DFT results

optB88-vdW//rev-vdW-DF2 predicts that the reaction Co(CO)3(NO)* → Co(CO)3* + NO* on Co/Si-terminated CoSi(100) precovered with 12.8 H per nm² (1.17 nm² cell) (remark: the same calculation in rev-vdW-DF2 missed its lab check on clean surfaces' barriers; the layer rearranges into a higher form than its reference, and a lower one may exist; an adsorbed state may be short-lived; it may split as it lands; only an estimate, as no saddle converged; further bonds break past the saddle) has an activation energy from the adsorbed reactant of 0.74 eV.
RPBE//rev-vdW-DF2 predicts that surface reaction C2H5* → CH3* + CH2* over Al-terminated D0_23-ZrAl3(110) has an activation energy from the adsorbed reactant of 1.83 eV.
r2SCAN+rVV10//rev-vdW-DF2 predicts that AlI3* → AlI2* + I* on NiAl(110) (Al/Ni-terminated) with 2.4 nm⁻² of preadsorbed acetylacetonate (1.64 nm² cell, acac: acetylacetonate) (remark: the same calculation in rev-vdW-DF2 missed its lab check on clean surfaces' barriers; it may split as it lands; the saddle has no imaginary mode on a rigid slab; DFT didn't follow the whole path) has an activation energy from the adsorbed reactant of 0.02 eV.
rev-vdW-DF2 predicts that the reaction (CH3)2NNH2* → N(CH3)2* + NH2* on Ir(111) precovered with 2.5 Me-amd per nm² (1.61 nm² cell, Me-amd: N,N'-dimethylacetamidinate) (remark: this method missed its lab check on clean surfaces' barriers) has an activation energy from the adsorbed reactant of 0.21 eV.
rev-vdW-DF2 predicts that the reaction SiCl4* → SiCl3* + Cl* on Si-terminated CoSi2(111) precovered with 9.0 Cl per nm² (1.12 nm² cell) (remark: this method missed its lab check on clean surfaces' barriers; the surface itself rearranges; the barrier may be too high, as the path starts above the reactants' lowest state; the saddle has no imaginary mode on a rigid slab; the layer rearranges into a higher form than its reference, and a lower one may exist; may include a further rebuilding of the surface; the saddle is mainly another motion than the bond's breaking) has an activation energy from the adsorbed reactant of 3.25 eV.
optB88-vdW//rev-vdW-DF2 predicts that the reaction Al(dmap)(CH3)2* → Al(CH3)2* + dmap* on Al/Cu-terminated θ-CuAl2(101) (dmap: 1-dimethylamino-2-propoxide) (remark: the same calculation in rev-vdW-DF2 missed its lab check; DFT didn't follow the whole path) has an activation energy from the adsorbed reactant of 0.78 eV and an apparent activation energy relative to the gas-phase reactant of -0.82 eV.
optB88-vdW//rev-vdW-DF2 predicts that the reaction Mo((CH3)3CN)2(N(CH3)2)2* → Mo((CH3)3CN)2(CH3NCH2)(N(CH3)2)* + H* on Si-terminated tetragonal MoSi2(112) precovered with 4.8 Cl per nm² (1.65 nm² cell) (remark: the same calculation in rev-vdW-DF2 missed its lab check on clean surfaces' barriers; the surface itself rearranges; the layer rearranges into a higher form than its reference, and a lower one may exist) has an activation energy from the adsorbed reactant of 1.51 eV.
rev-vdW-DF2 gives WF6(ads) → WF5(ads) + F(ads) on Si-terminated tetragonal WSi2(112), N(CH3)2-precovered at 3.2 nm⁻² (1.24 nm² cell) (remark: this method missed its lab check on clean surfaces' barriers) an activation energy from the adsorbed reactant of 0.29 eV.
rev-vdW-DF2 predicts that the reaction SiClI2* → SiI2* + Cl* on Ni/Si-terminated NiSi(010) (axes b < a < c) (remark: this method missed its lab check) has an activation energy from the adsorbed reactant of 0.39 eV.
rev-vdW-DF2 predicts that MoI4* → MoI3* + I* on Mo(110) precovered with 7.1 CH3/nm² (1.12 nm² cell) (remark: this method missed its lab check on clean surfaces' barriers; the layer rearranges into a higher form than its reference, and a lower one may exist; an adsorbed state may be short-lived) has an activation energy from the adsorbed reactant of 0.54 eV.
RPBE//rev-vdW-DF2 gives the reaction EtCpH* → (EtCp)* + H* on Rh(100) (EtCpH: 1-ethylcyclopentadiene) an activation energy from the adsorbed reactant of 0.20 eV and an apparent activation energy relative to the gas-phase reactant of -0.58 eV.
optB88-vdW//rev-vdW-DF2 predicts that the reaction Ru(C2H5)Cp(CO)2* → Ru(C2H5)Cp(CO)* + CO* on Ru(10-15) precovered with 8.9 O per nm² (1.69 nm² cell) (remark: the same calculation in rev-vdW-DF2 missed its lab check on clean surfaces' barriers; the layer rearranges into a higher form than its reference, and a lower one may exist; the layer has a lower arrangement that the search missed; the barrier may be too high, as the path starts above the reactants' lowest state; the search may have missed a lower arrangement of the layer) has an activation energy from the adsorbed reactant of 0.63 eV.